low-density a-InGaZnO<sub>4</sub> (ρ = 5.24 g/cm³), In atom (bonded to 5 O; 3.43 Å from the defect) at interstitial H (charge +1; as a hydroxyl; nearest metals In at 2.4 Å, In at 2.6 Å, Ga at 2.9 Å, Ga at 3.0 Å and Zn at 3.2 Å) by r2SCAN meta-GGA (remark: such values missed their lab check, which had only other elements; a learned potential made the glass) => C_Q (e²qQ/h) of ¹¹⁵In -134 MHz, asymmetry η<sub>Q</sub> of the quadrupole coupling tensor 0.85